Q: What does PBEsol with the coupling to phonons give for Zr4Zn2O (space group C2/m)?
A: The Sommerfeld coefficient γ is 27.88 mJ/(mol K²).

Task: estimate the Meep, on r²SCAN+rVV10 with the gap of HSE06 result for Bi<sub>2</sub>Ge<sub>2</sub>S<sub>5</sub> (space group P-3m1).
Answer: wire grid's extinction ratio at 193 nm 8.7 dB and wire grid's transmittance at 193 nm 26 %

Q: What does DFT-r2SCAN give for Ag<sub>3</sub>MgF<sub>6</sub> (space group P2<sub>1</sub>/c)?
A: The volume is 13.3 Å³ per atom.

Q: What does DFT-r2SCAN give for Mn<sub>11</sub>Pd<sub>21</sub> (space group P4/mmm)?
A: The largest atomic moment is 4.26 μB, the magnetisation is 0.52 T, the size of the spin polarisation at Fermi level is 16 % and the lead of parallel spins over the best other order is -91 meV per magnetic atom.
Experiment gives it an ordered moment of 4 μB (for Mn, neutron diffraction).

Q: What does DFT-HSE06 give for Ba<sub>3</sub>WO<sub>6</sub> (space group Fm-3m)?
A: The net magnetic moment is 0.00 μB per atom.

Q: What does DFT-r2SCAN give for CaZn2Sb2 (space group P-3m1)?
A: The density is 5.40 g/cm³, the energy above competing phases is -42 meV/atom and the cohesive energy is 2.58 eV/atom.

Task: estimate the AMSET without the carriers' screening of phonons (r²SCAN's bands fitted to HSE06's, with spin-orbit coupling) result for Ag<sub>2</sub>MgSnS<sub>4</sub> (space group P-42m).
Answer: share of polar phonons in the pure crystal's scattering of electrons at 600 K 93 %, ratio of the best axis's peak power factor with electrons at 600 K by AMSET to the worst axis's at that doping 1.1, peak power factor with electrons at 600 K by AMSET along the best axis 6.6 μW/(cm K²), conductivity with 10¹⁹ electrons per cm³ at 600 K by AMSET 82 S/cm and mobility with 10¹⁹ electrons per cm³ at 600 K by AMSET 51 cm²/(V s)

Task: estimate the DFT-r2SCAN result for Zr<sub>2</sub>Mo<sub>2</sub>C<sub>3</sub> (space group C2/m).
Answer: shear modulus 115.2 GPa and Young's modulus 294 GPa

Q: What does r²SCAN+rVV10 give for AgAlSnSe<sub>4</sub> (space group I-4)?
A: The bulk modulus is 35 GPa.

Task: estimate the r²SCAN+rVV10 result for LiBiSnTe<sub>3</sub> (space group Imm2).
Answer: volume 30.2 Å³ per atom

Q: What does DFT-r2SCAN give for YRh2Zn3 (space group P6/mmm)?
A: The density is 8.22 g/cm³, the energy above competing phases is -3 meV/atom, the cohesive energy is 3.82 eV/atom and the states at Fermi level is 0.49 per eV per atom.

Q: What does DFT-r2SCAN give for the (111) facet of Cu<sub>2</sub>BeGeS<sub>4</sub> (space group I-42m) (remark: may be polar)?
A: The surface energy is 0.56 J/m².

Q: What does DFT-r2SCAN give for Zr<sub>10</sub>Pb<sub>3</sub>Sn<sub>3</sub> (space group P-62m)?
A: The density is 8.46 g/cm³, the cohesive energy is 5.20 eV/atom and the states at Fermi level is 0.51 per eV per atom.

Task: estimate the DFT-r2SCAN result for Fe<sub>6</sub>CoAl (space group R-3m).
Answer: density 7.42 g/cm³, energy above competing phases 31 meV/atom, cohesive energy 4.67 eV/atom and states at Fermi level 0.46 per eV per atom

Q: What does r²SCAN+rVV10 give for TlCuSe2 (space group I-42d)?
A: The shear modulus is 19 GPa and the Young's modulus is 52 GPa.

Q: What does DFT-r2SCAN give for NbIrSi (space group Pnma)?
A: The net magnetic moment is 0.00 μB per atom.

Q: What does DFT-r2SCAN give for the (113) facet of Pd<sub>8</sub>In<sub>2</sub>Te (space group P4/mmm)?
A: The surface energy is 1.11 J/m².

Task: estimate the DFT-r2SCAN result for YPb<sub>2</sub> (space group Cmcm).
Answer: density 9.76 g/cm³, energy above competing phases -11 meV/atom, cohesive energy 3.76 eV/atom and states at Fermi level 0.45 per eV per atom

Q: What does DFT-r2SCAN give for LaReN3 (space group R-3c)?
A: The formation energy is -0.94 eV per atom.

Q: What does r²SCAN+rVV10 give for the (0001) surface of 18R-SnSe2 (space group R-3m)?
A: The ionization potential is 6.30 eV.

Q: What does Meep, on r²SCAN+rVV10 with the gap of HSE06 give for chalcopyrite CuAlTe<sub>2</sub>?
A: The wire-grid extinction ratio at 193 nm is 24.8 dB and the wire-grid transmittance at 193 nm is 34 %.

Task: estimate the G0W0 from r²SCAN, with spin-orbit coupling where it matters, averaged at 300 K, over all directions result for geikielite (MgTiO<sub>3</sub>) (space group R-3).
Answer: mean hole mass by G0W0 4.08 mₑ

Task: estimate the Boltzmann equation in r²SCAN+rVV10 result for CaGa2Te4 (space group I422) (temperature: 300).
Answer: mean lattice thermal conductivity in r2SCAN with dispersion forces at 300 K 1.39 W/(m K), lattice thermal conductivity in its worst direction at 300 K by the Boltzmann equation in r2SCAN 0.86 W/(m K), ratio of the best direction's lattice thermal conductivity to the worst's at 300 K by the Boltzmann equation in r2SCAN 2.85, mean width of the phonons, as a share of their frequency, at 300 K by the Boltzmann equation in r2SCAN 2.78 % and share of the lattice thermal conductivity that is tunnelling between modes at 300 K by the Boltzmann equation in r2SCAN 6.44 %

Q: What does DFT-r2SCAN give for Sc<sub>3</sub>Co<sub>2</sub>In<sub>4</sub> (space group P-6)?
A: The volume is 19.1 Å³ per atom.